Calculated properties

bond scission in a free TeH(CF3) molecule to form TeH and CF3
functional: B2GP-PLYP-D3(BJ)//ωB97X-D3(BJ)
remark: not checked against measurements
bond dissociation energy (BDE) at 0 K: 2.08 eV